First-principles data

Compound, Space group, Method, Volume per atom [Å3/atom]
Co1 P1 Sc2, Amm2, HSE06 hybrid DFT, 16.3
Ru3 Sc1 Ti2, P4/mmm, r2SCAN+SOC, 15.0
Ga8 Mn1 Zn4, Immm, r2SCAN meta-GGA, 16.1
Cd1 Pb2 Se1 Sn3 Te5, P1, PET-MAD-S 1.6 (machine-learned potential), 32.3